hexagonal GaN, Mg(Ga)-F(N), charge -1; r2SCAN; N Bader charge (one atom, 3.5 Å from the defect center): -1.62 e; Ga Bader charge (one atom, 3.6 Å from the defect center): 1.61 e; N Bader charge (one atom, 3.7 Å from the defect center): -1.62 e; Ga Bader charge (one atom, 4.1 Å from the defect center): 1.61 e; N Bader charge (one atom, 4.1 Å from the defect center): -1.62 e; Ga Bader charge (one atom, 4.2 Å from the defect center): 1.61 e